DFT results

SCAN predicts that BaPbHfZrO6 [F-43m] (remark: doubtful: it includes the strain energy of another functional's geometry) has an E_mix (ref. BaPbHf2O6 and BaPbZr2O6, both Fm-3m) of -0.442 meV per atom. SCAN predicts that Ba2Pb2HfZr3O12 [P-4m2] (remark: doubtful: it includes the strain energy of another functional's geometry) has an E_mix (ref. BaPbHf2O6 and BaPbZr2O6, both Fm-3m) of 0.016 meV per atom.